Computed values

Task: estimate the anisotropic Eliashberg theory in r²SCAN result for TmZnGa [P63mc].
Answer: superconducting transition temperature from anisotropic Eliashberg theory with the r2SCAN functional 0.0 K

Q: What does anisotropic Eliashberg theory in r²SCAN give for DyMgSn [I4/mmm]?
A: The superconducting transition temperature from anisotropic Eliashberg theory with the r2SCAN functional is 0.0 K.

Q: What does anisotropic Eliashberg theory in r²SCAN give for SiC2 [P42/mmc]?
A: The superconducting transition temperature from anisotropic Eliashberg theory with the r2SCAN functional is 0.0 K.

Q: What does anisotropic Eliashberg theory in r²SCAN give for Sc6N5 [C2/m]?
A: The superconducting transition temperature from anisotropic Eliashberg theory with the r2SCAN functional is 0.0 K.

Q: What does anisotropic Eliashberg theory in r²SCAN give for Ti2WB2C2 [R-3m]?
A: The superconducting transition temperature from anisotropic Eliashberg theory with the r2SCAN functional is 2.4 K.

Task: estimate the anisotropic Eliashberg theory in r²SCAN result for CrB-type TaB.
Answer: superconducting transition temperature from anisotropic Eliashberg theory with the r2SCAN functional 0.0 K
Experiment gives it a superconducting temperature of 4 K.

Task: estimate the anisotropic Eliashberg theory in r²SCAN result for Co3BeSi4 [R3m].
Answer: superconducting transition temperature from anisotropic Eliashberg theory with the r2SCAN functional 4.9 K

Q: What does anisotropic Eliashberg theory in r²SCAN give for TiPt5Hg2 [P4/mmm]?
A: The superconducting transition temperature from anisotropic Eliashberg theory with the r2SCAN functional is 0.0 K.